gaseous Hf(NMe2)3(O2CH), name: tris(dimethylamido)(formato)hafnium by ωB97M-V//ωB97X-D3(BJ) -> proportion of N 2p character in the vertically ionised molecular orbital 68 %, proportion of H 1s character in the vertically ionised molecular orbital 17 %, proportion of Hf 5d character in the vertically ionised molecular orbital 9 %, RMS radius of the vertically ionized orbital 1.6 Å